Computed values

When a Zn atom (bonded to 4 O at 1.88 to 2.34 Å) in amorphous InGaZnO4 of low density (4.75 g/cm³) (defect-free, quenched sample 8) is calculated with r2SCAN with semicore states (remark: such values missed their lab check; a learned potential made the glass; the sign means little, as η is near 1), the ⁶⁷Zn C_Q is -38.2 MHz. When a Zn atom (bonded to 5 O at 1.99 to 2.18 Å) in a-In–Ga–Zn–O with cation ratio In:Ga:Zn = 2:1:2 (melt-quench model no. 1, without defects) is calculated with DFT-r2SCAN (remark: such values missed their lab check; a learned potential made the glass), the ⁶⁷Zn C_Q is -10.1 MHz and the quadrupolar asymmetry is 0.74. When a Zn atom (bonded to 4 O; 3.69 Å from the defect) at an O vacancy holding one H (charge -1; as H on metal; the missing O was bonded to 1 In, 1 Ga and 2 Zn; nearest metals In at 1.8 Å, Zn at 2.0 Å, Zn at 2.3 Å, Ga at 2.7 Å and Ga at 3.5 Å) in a-In–Ga–Zn–O with cation ratio In:Ga:Zn = 2:1:1 is calculated with LAK on r2SCAN geometries (remark: such values missed their lab check; a learned potential made the glass; it may ionize in a larger cell; metals trap two of the electrons, and in HSE06 such forms are almost never as stable as charge +1), the ⁶⁷Zn C_Q is 17.7 MHz. When a Zn atom (bonded to 5 O; 3.16 Å from the defect) at an O vacancy (charge +2; the missing O was bonded to 1 In, 1 Ga and 1 Zn; nearest metals Ga at 2.3 Å, Zn at 2.4 Å, In at 2.5 Å, Ga at 2.7 Å and Zn at 3.2 Å) in a-In–Ga–Zn–O with cation ratio In:Ga:Zn = 1:3:6 is calculated with DFT-r2SCAN (remark: such values missed their lab check; a learned potential made the glass), the ⁶⁷Zn C_Q is 16.9 MHz and the quadrupolar asymmetry is 0.53. We ran LAK on r2SCAN geometries on a Zn atom (bonded to 4 O; 3.61 Å from the defect) at interstitial H (charge -1; as H on metal; nearest metals Zn at 1.7 Å, Zn at 1.8 Å, Zn at 2.6 Å, Zn at 3.3 Å and Zn at 3.3 Å) in amorphous Ga-Zn oxide (Ga:Zn = 1:5) (remark: such values missed their lab check; a learned potential made the glass; usually not the lowest form at this charge) and found that its ⁶⁷Zn C_Q is 27.5 MHz. When a Zn atom (bonded to 4 O; 3.87 Å from the defect) at an O vacancy holding one H (charge -1; as H on metal; the missing O was bonded to 2 In and 2 Zn; nearest metals Zn at 1.6 Å, In at 1.9 Å, Zn at 2.3 Å, In at 2.8 Å and Zn at 3.5 Å) in a-In–Ga–Zn–O with cation ratio In:Ga:Zn = 1:1:2 is calculated with LAK on r2SCAN geometries (remark: such values missed their lab check; a learned potential made the glass; metals trap two of the electrons, and in HSE06 such forms are almost never as stable as charge +1), the ⁶⁷Zn C_Q is 21.5 MHz. We ran LAK on r2SCAN geometries on a Zn atom (bonded to 4 O at 1.86 to 2.08 Å) in a-In–Ga–Zn–O with cation ratio In:Ga:Zn = 3:1:2 (melt-quench model no. 6, without defects) (remark: such values missed their lab check; a learned potential made the glass) and found that its ⁶⁷Zn C_Q is -32.7 MHz. When a Zn atom (neighbours O at 1.86, 1.93 and 1.95 Å; nearest metal Ga at 2.91 Å; 3.51 Å from the defect) at interstitial H (charge +1; as a hydroxyl; nearest metals Ga at 2.4 Å, Ga at 2.5 Å, Ga at 2.5 Å, Ga at 2.7 Å and In at 3.2 Å) in a-In–Ga–Zn–O with cation ratio In:Ga:Zn = 1:3:2 is calculated with LAK on r2SCAN geometries (remark: such values missed their lab check; a learned potential made the glass), the ⁶⁷Zn C_Q is 50.9 MHz and the quadrupolar asymmetry is 0.38. We ran DFT-r2SCAN on a Zn atom (bonded to 4 O at 1.92 to 2.07 Å) in a-In–Ga–Zn–O with cation ratio In:Ga:Zn = 1:1:4 (melt-quench model no. 2, without defects) (remark: such values missed their lab check; a learned potential made the glass) and found that its ⁶⁷Zn C_Q is 26.2 MHz and its quadrupolar asymmetry is 0.26. When a Zn atom (bonded to 4 O at 2.01 to 2.18 Å) in amorphous In-Zn oxide (In:Zn = 1:3) (defect-free, quenched sample 3) is calculated with LAK on r2SCAN geometries (remark: such values missed their lab check; a learned potential made the glass), the ⁶⁷Zn C_Q is 50.0 MHz. When a Zn atom (bonded to 4 O and 1 H; to 4 O without the defect; 2.01 Å from the defect) at interstitial H (charge -1; as H on metal; nearest metals Zn at 1.8 Å, In at 1.9 Å, Zn at 2.0 Å, Zn at 3.0 Å and In at 3.1 Å) in amorphous In-Zn mixed oxide with a molar In-to-Zn ratio of 1:1 is calculated with LAK on r2SCAN geometries (remark: such values missed their lab check; a learned potential made the glass; it may ionize in a larger cell; usually not the lowest form at this charge), the ⁶⁷Zn C_Q is -7.7 MHz. We ran r2SCAN with semicore states on a Zn atom (bonded to 4 O at 1.90 to 2.23 Å) in amorphous In-Ga-Zn oxide (In:Ga:Zn = 4:2:3) (defect-free, quenched sample 6) (remark: such values missed their lab check; a learned potential made the glass) and found that its ⁶⁷Zn C_Q is 31.8 MHz. When a Zn atom (bonded to 4 O; 2.51 Å from the defect) at interstitial H (charge +1; as a hydroxyl; nearest metals Zn at 2.5 Å, Zn at 2.6 Å, In at 2.6 Å, In at 2.6 Å and In at 2.8 Å) in amorphous In-Ga-Zn oxide (In:Ga:Zn = 5:1:6) is calculated with DFT-r2SCAN (remark: such values missed their lab check; a learned potential made the glass), the ⁶⁷Zn C_Q is -13.4 MHz and the quadrupolar asymmetry is 0.38.